DFT results

[r²SCAN+rVV10] pristine Mo(110), O atom (bonded to 3 Mo of the surface) of the adsorbed product of the step OH* → O* + H* (earlier: OH is adsorbed alone), coverage 0.89 per nm² (remark: the product may have lower forms): shortest O–Mo bond length to the surface = 2.03 angstrom, d_max(O–Mo_surf) = 2.05 angstrom, height along the surface normal, measured from the adsorbate-free slab's topmost heavy atom = 1.2 angstrom